Simulation summary

PBEsol run on copper chromium aluminum selenide (CuCr₄AlSe₈) (space group No. 216), iodine substitutional on selenium (next to 3 Cr and 1 Cu), x_I = 6.25% (remark: doubtful: the moment doesn't fit the electron count, so bands are partly filled on this k-mesh) finished: total spin magnetic moment of the cell = 24.12 μ_B, maximum local spin moment = 2.969 μ_B
GFN1-xTB (tight binding) run on Ag2ClI (space group I-42d) finished: me* = 0.59 m0
HSEsol run on In2Ga4AlAs7 (space group R3m), neutral Al-on-Ga antisite (site 1 of 4), 56-atom cell finished: computed maximum bandgap in the neighbourhood of the Fermi energy = 0.647 eV, computed HOMO-LUMO energy gap ΔEHL = 0.647 eV
r2SCAN run on SnPtS₃Te (space group No. 8), neutral missing sulfur atom (site 3 of 6), 24 atoms per supercell, pure elements as reference (remark: doubtful: it includes the strain energy of another functional's geometry) finished: E_f = 1.85 eV
r2SCAN run on Ti-Rh-Co-In compound TiRhCoIn (space group No. 119), neutral missing rhodium atom, 32 atoms per supercell, pure elements as reference finished: E_f = 1.93 eV
BEEF-vdW run on Zr6BI12 (space group R-3), neutral Zr-on-I antisite (3-fold site), 38-atom cell finished: D(E) averaged from about 0.4 eV below to about 0.4 eV above EF = 0.326 states/eV per atom
MACE-MPA-0 (machine-learned potential) run on TaNbSnO6 (space group C2) finished: shear modulus (VRH average) = 43.73 GPa, isotropic Young's modulus in the Voigt–Reuss–Hill (VRH) scheme = 113.3 GPa, maximum phonon frequency at Γ (simulation cell) = 841.7 1/cm, enthalpy of mixing ΔH_mix from the C2/c end members Ta₂SnO₆ and Nb₂SnO₆ = 0.915 meV/atom, Voigt-Reuss-Hill Poisson ratio ν_VRH = 0.295, aggregate compressional wave velocity VP = 4.762 km/s
PBEsol run on purple plague (AuAl₂), titanium substitutional on gold, 1 out of 8 finished: D(E) averaged from about 0.4 eV below to about 0.4 eV above EF = 0.354 states/eV per atom
PBEsol run on Ga-Al compound GaAl₅ (space group No. 187), (112̄0) surface plane, 5.7-Å-thick slab finished: surface energy = 0.97 J m-2
optPBE-vdW run on indium gallium aluminum phosphide (InGaAl₃P₅) (space group No. 44), (100) surface plane, 3.9-Å-thick slab finished: electron affinity = 3.86 eV
r2SCAN run on hafnium zirconium iridium antimonide (HfZr₃Ir₄Sb₄) (space group No. 111) finished: atomic volume = 21.6 Å³/atom
rev-vdW-DF2 run on bismuth selenide (BiSe₂) (space group No. 2) finished: computed maximum bandgap in the neighbourhood of the Fermi energy = 0.304 eV, computed HOMO-LUMO energy gap ΔEHL = 0.304 eV
optB88-vdW run on CaIrNiP2 (space group I-4m2), (100) surface, 7.9 Å film finished: work function φ = 3.81 eV
PBEsol0 run on Bi₆SeS₅Te₃ (space group No. 8) finished: computed energy gap = 2.42 eV
r2SCAN+rVV10 run on vanadium cobalt nickel silicide (VCo₂NiSi₅) (space group No. 156) finished: formation energy = -0.42 eV atom⁻¹
MACE-MPA-0 (machine-learned potential) run on Sc₂S₂Se (space group No. 71), yttrium substitutional on scandium, 1 out of 18 finished: substitution energy = -0.31 eV